DFT results

formula	symmetry	system	functional	remark	maximum zone-center phonon frequency (no LO-TO splitting) [cm⁻¹]
AlB3N4	P-4m2	at 6 GPa	DFT-r2SCAN	without LO-TO splitting	1202
Ni₂In₃	P3̄m1, no. 164	(112̄0) biaxial strain, ε = +2%	DFT-PBEsol	without LO-TO splitting	202